| compound | symmetry | system | theory | remark | result |
|---|---|---|---|---|---|
| NbCu3Se2S2 | Cmm2 | biaxially strained by +0.5% in the (001) plane | r2SCAN meta-GGA | - | hole mass (harmonic mean over directions) 0.694 m_e; energy relative to the unstrained cell 0.254 meV/atom; mean in-plane stress, positive in tension 0.534 GPa |
| VOTe | Cmmm | constrained to the TaOTe lattice | GGA-PBE | - | net magnetic moment 0.46 μB per atom |
| 1T-hafnium diselenide | - | biaxially strained by +3% in the (0001) plane | optB88-vdW | without LO-TO splitting | highest zone-center phonon frequency 196 cm⁻¹ |
| GeTe | F-43m | - | AM05 | doubtful: it includes the strain energy of another functional's geometry | energy relative to the R3m structure 279.3 meV/atom |